Simulation summary

We ran LDA on $\mathrm{Zn_{Al}}$ (site 3 of 3) in monoclinic Al$_3$GaN$_4$ (space group #6) (substitution level 1/12) (remark: doubtful: the moment doesn't fit the electron count, so bands are partly filled on this k-mesh) and found that its total spin magnetic moment of the cell is 0.802 μB and its highest spin magnetic moment among all atomic sites is 0.220 μB.